DFT results

AgCrP$_{2}$S$_{6}$ [P2/c], -1.2% uniaxial strain along [001] by hybrid DFT (HSE06) (remark: not the ground state) => magnetic moment 0.30 μ_B/atom